First-principles data

Ti2VO5(OH) (space group P21/c)
functional: r2SCAN+U shifted to the HSE06 gap
long-wavelength index of refraction: 2.28
ε_∞: 5.19
n at 589 nm: 2.41
long-wavelength birefringence: 0.149
birefringence at 589 nm: 0.162
direct absorption onset at α = 1 μm⁻¹: 2.66 eV

Tl2PmSmSe4 (space group P2/m)
functional: r2SCAN+rVV10 shifted to the HSE06 gap
long-wavelength index of refraction: 2.74
ε_∞: 7.48
n at 589 nm: 3.00
long-wavelength birefringence: 0.053
birefringence at 589 nm: 0.069
direct absorption onset at α = 1 μm⁻¹: 2.69 eV